| Formula | Case | Method | Remark | C 1s core-level binding energy relative to EF (calibrated against one experimental peak) [eV] |
|---|---|---|---|---|
| pristine copper (111) substrate | C atom (bonded to 3 H and Si; one of 3 alike) of intact adsorbed SiMe3(OH), at a coverage of 1.14/nm² | PBEsol ΔSCF on r2SCAN+rVV10 geometries | its lab check passed, but had no case like this; the hole is probably overscreened in this small cell | 284.20 |